DFT results

crystal; method; remark; Ir–C distance in the transition state, breaking bond [Å]; C-O bond length in the transition state (forming bond) [Å]; imaginary frequency of the transition state (magnitude, rigid slab) [cm⁻¹]; Bader charge on the adsorbate in the transition state (net) [e]; zero-point vibrational energy correction to the forward reaction barrier [eV]
reaction Ir(Cp)* + O* → Ir* + cyclo[CH(O)CHCHCHCH]* on Ir(100); rev-vdW-DF2; "the saddle is only one stage's, and another may be higher; DFT didn't follow the whole path; the saddle is mainly another motion than the bond's breaking"; 2.15; 1.43; 62; -0.39; -0.02